DFT results

- NaAlS2 (Pna21), wavelength: 2090: at 2090 nm, r2SCAN carried to HSE06's gap by Miller's rule highest phase-matchable effective SHG coefficient at 2090 nm 0.00 pm/V, NLO FOM d²/n³ (phase-matched, 2090 nm) 0.00 pm²/V², Kurtz–Perry effective NLO coefficient d<sub>KP</sub> at a fundamental wavelength of 2090 nm 1.76 pm/V, largest nonlinear optical coefficient d at 2090 nm with all waves polarised in the same direction 2.47 pm/V
- K<sub>2</sub>BaI<sub>4</sub> (I-42d, no. 122), wavelength: 2090: at 2090 nm, r2SCAN carried to HSE06's gap by Miller's rule highest phase-matchable effective SHG coefficient at 2090 nm 1.05 pm/V, NLO FOM d²/n³ (phase-matched, 2090 nm) 0.18 pm²/V², Kurtz–Perry effective NLO coefficient d<sub>KP</sub> at a fundamental wavelength of 2090 nm 1.00 pm/V, largest nonlinear optical coefficient d at 2090 nm with all waves polarised in the same direction 1.36 pm/V